First-principles data

Si7C (P-4m2), -0.8% biaxial strain in the (110) plane by PET-OMAD-S (machine-learned potential) -> average lattice thermal conductivity at 300 K 35.99 W/m-K, 300 K lattice thermal conductivity (LTC) transverse to the c axis 39.92 W/m-K, phonon thermal conductivity along the c-axis at 300 K 28.12 W/m-K, average κL at 300 K (isotopically pure) 36.97 W/m-K
cassiterite (O2Sn), -3% uniaxial strain parallel to [110] by HSE06 -> theoretical energy gap 3.0 eV; vs experimental value: O2Sn (P42/mnm): band gap 3.6 eV (n-type)
F6GeHg (R-3m), keeping the HgHfF6 lattice by HSE06+BSE -> binding energy of the first direct exciton 1.556 eV, n at 589 nm including e–h interaction 1.572
Al5P3Bi2 (R3m) by PET-OMat-S (machine-learned potential) (remark: without LO-TO splitting) -> maximum zone-center phonon frequency (no LO-TO splitting) 419 cm-1